- ThSiS (I4/mmm), P substituting for S, 1 in 10: DFT (PBEsol) substitutional energy 1.6 eV
- FeCoB2 (Pmn21), (100) surface, 6.0 Å film: DFT (PBE) DOS within ~0.2 eV of E_F 0.639 states/eV per atom, spin polarization near the Fermi level -48.02 %, maximum atom-resolved spin moment 1.839 μB
- cubic lanthanum boride LaB₆ (Pm3̄m, #221), neutral Cᵢ, 28-atom cell, La-rich: DFT (PBE) (remark: doubtful: it includes the strain energy of another functional's geometry) E_f 4.6 eV
- Pt3Hg (Pm-3m), (111) surface, 11.6 Å film: optB88-vdW DOS within ~0.2 eV of E_F 1.053 states/eV per atom
- Si6C5Ge (Cm), neutral Cu interstitial, 24-atom cell, from the pure elements: PET-OMat-S (machine-learned potential) E_f 3.7 eV
- rhombohedral intermetallic RuRh (R3̄m, #166), (112̄0)-oriented surface, 6.7 Å film: PET-OMAD-S (machine-learned potential) surface energy 2.9 J/m^2
- α-quartz SiO₂ (P3₂21, #154), (0001)-oriented surface, 9.1 Å film: vdW-DF-cx VBM depth below vacuum 8.5 eV; vs lab value: SiO2 (amorphous): ionisation energy 9.4 eV
- zinc-blende BP (F4̄3m, #216), (110)-oriented surface, 16.0 Å film: r2SCAN+D3(BJ) (remark: doubtful: it includes the strain energy of another functional's geometry) surface energy 2.4 J/m^2
- monoclinic ZnSiS₃ (Cc, #9), (010)-oriented surface, 16.7 Å film: DFT (PBE) (remark: doubtful: it includes the strain energy of another functional's geometry) surface energy 0.4 J/m^2
- monoclinic ordered Cd₀.₇₅Zn₀.₂₅S₀.₅Se₀.₅ (Cm, #8), (010)-oriented surface, 10.4 Å film: DFT (r2SCAN) calculated band gap 1.9 eV
- cubic iron silicide Fe₃Si (Fm3̄m, #225), (110)-oriented surface, 7.9 Å film: DFT (PBEsol) vacuum work function 4.9 eV
- aluminum arsenide AlAs, (110)-oriented surface, 12.2 Å film: PBEsol+D3(BJ) (remark: doubtful: it includes the strain energy of another functional's geometry) surface energy 1.1 J/m^2